Simulation summary

crystal, system, theory, remark, result
In-Ga-O in the amorphous phase (In:Ga at. ratio 1:5), "In atom (bonded to 5 O; 3.13 Å from the defect) at interstitial H (charge +1; as a hydroxyl; nearest metals Ga at 2.3 Å, Ga at 2.5 Å, Ga at 2.7 Å, In at 2.9 Å and In at 3.1 Å)", r2SCAN, "not checked against measurements; a learned potential made the glass; without the cell's charged background, about 0.2 eV higher per unit of positive charge; with the core hole its sign may differ", "ΔE_B(In 1s, initial state) with respect to the pristine-film In average 0.48 eV; initial-state chemical shift of the In 1s XPS binding energy from the same atom's defect-free value 0.36 eV"
"aqueous conversion of [Zr(C2H5O2)(OH)(H2O)5]²⁺ (capped octahedral, singlet, ligand bound by 1 alcohol O, protonated at alcohol O) to [Zr(C2H5O2)(OH)(H2O)6]²⁺ (square antiprismatic, singlet, ligand bound by 1 alcohol O, protonated at alcohol O)", "balanced by liquid water; ligand, in any protonation state: ethylene glycol", ωB97M-V/SMD//B3LYP-D4 with 12 explicit outer waters and a learned potential's vibrations, not checked against measurements; unsure by about 10 kJ/mol, change in standard Gibbs free energy at 25 °C 30.0 kJ mol⁻¹